First-principles data

Formula  Symmetry  System  Method  Result
niobium iridium silicide Nb2IrSi2  P4/mbm, no. 127  -  hybrid DFT (HSE06)  electronic DOS in a window of about ±0.2 eV centered on the Fermi energy 0.653 states/eV per atom
YMn2GeSi  -  slab cut parallel to the (100) plane, thickness ~8 Å, Fe replacing the outermost Mn atoms  HSE03  electronic DOS in a window of about ±0.2 eV centered on the Fermi energy 0.508 states/eV per atom; spin polarisation near the Fermi level 11.84 %; maximum spin magnetic moment on a single atom 3.415 μB
Ba-Pt-Bi compound BaPtBi3  Pmn21, no. 31  -  DFT (PBEsol)  electronic DOS in a window of about ±0.2 eV centered on the Fermi energy 0.458 states/eV per atom; G_VRH 14.83 GPa; VRH Young's modulus 40.93 GPa; Voigt-Reuss-Hill Poisson ratio ν_VRH 0.380; longitudinal sound speed in the polycrystalline material 2.703 km/s; shear sound speed (polycrystalline) 1.188 km/s
Sr-Ir-Cu-Zn compound SrIrCuZn  R3m, no. 160  (11-20) surface plane, 6.4 Å thick film  DFT (PBEsol)  electronic DOS in a window of about ±0.2 eV centered on the Fermi energy 0.534 states/eV per atom